DFT results

Formula; Symmetry; Theory; Remark; Calculated band gap Eg [eV]; expt.
CdEr2S4; Fd-3m; OFR2; 4f levels left out; 1.25; band gap = 1.8 eV (spinel)